DFT results

crystal  space group  case  method  remark  result
ZnGePAs  R3m  -  WC  doubtful: it includes the strain energy of another functional's geometry  E<sub>f</sub> -0.05 eV/atom
Hf3TiO8  P2/m  -0.5% biaxial strain in the (100) plane  SCAN  -  calculated E<sub>gap</sub> 2.76 eV
ZrSeTe  -  freestanding sheet  PBEsol  -  electronic DOS in a window of about ±0.2 eV centered on the Fermi energy 0.278 states/eV per atom; average in-plane Young's modulus Y<sub>2D</sub> 47.22 N/m
CsHSO4 (cesium hydrogen sulfate)  P21/c, No. 14  under biaxial strain of -0.5% in the (100) plane  PBE  -  effective mass of electrons 0.51 m_e
zirconium chromium silicide (Zr<sub>2</sub>CrSi<sub>6</sub>)  C222  -  PBE  -  calculated E<sub>gap</sub> 0.00 eV
barium tin oxide (BaSnO<sub>2</sub>)  P4mm  at the lattice parameters of PbSnO<sub>2</sub>  LDA  -  calculated minimum direct band gap 1.456 eV
TaTiWMo  Pmmn  +3% uniaxial strain along [100], other dimensions held  MACE-MPA-0 (machine-learned potential)  -  elastic strain energy 15.39 meV per atom; longitudinal stress in uniaxial tension (+) or compression (−) 9.678 GPa
σ-AlTa<sub>2</sub>  P4<sub>2</sub>/mnm  under uniaxial strain of -1% in the [110] direction  EAM (force field)  -  elastic strain energy 0.712 meV per atom; longitudinal stress in uniaxial tension (+) or compression (−) -1.264 GPa
aluminum gallium zinc oxide (AlGaZnO<sub>4</sub>)  R3m  -  SevenNet-l3i5 (machine-learned potential)  -  E<sub>f</sub> -2.03 eV/atom
NbWMo2Se8  Pmm2  -1.6% biaxial strain in the (010) plane  GFN1-xTB (tight binding)  -  electronic DOS in a window of about ±0.4 eV centered on the Fermi energy 0.304 states/eV per atom; elastic strain energy 4.722 meV per atom; average in-plane normal stress (+ tensile, − compressive) -2.621 GPa
CdPbSSe  P3m1  -  PBE  -  effective mass of electrons 0.28 m_e
ScSnSe2I  I-4m2  -  MACE-MPA-0 (machine-learned potential)  -  cell volume per atom 34.6 Å^3/atom
Ba2SrTi3O9  Cmmm  at 20 GPa  AM05+U  -  orientationally averaged effective hole mass (harmonic average) 1.024 m_e
intermetallic ErGa<sub>2</sub>  P6/mmm  +0.5% biaxial strain parallel to (10-10)  PBEsol  -  electronic DOS in a window of about ±0.2 eV centered on the Fermi energy 3.313 states/eV per atom; average band velocity magnitude at E<sub>F</sub> 0.904 10⁵ m/s; spin polarisation in the vicinity of the Fermi level -85.67 %; maximum local spin moment 2.466 μB; elastic strain energy 44.24 meV per atom; average in-plane normal stress (+ tensile, − compressive) 0.754 GPa
intermetallic SrFePt  Imma  under uniaxial strain of -1.2% in the [100] direction  PBE  -  electronic DOS in a window of about ±0.2 eV centered on the Fermi energy 0.699 states/eV per atom; spin polarisation in the vicinity of the Fermi level -54.13 %; maximum local spin moment 2.802 μB
cubic perovskite barium metastannate  -  under uniaxial strain of -0.75% in the [110] direction  PBE+rVV10L  -  elastic strain energy 0.655 meV per atom; longitudinal stress in uniaxial tension (+) or compression (−) -1.762 GPa